The (100) surface of CaAuZn3 in I4mm (8.1 Å film) was studied in r²SCAN, where its density of states within about 0.2 eV of the Fermi level equals 0.442 states/eV per atom.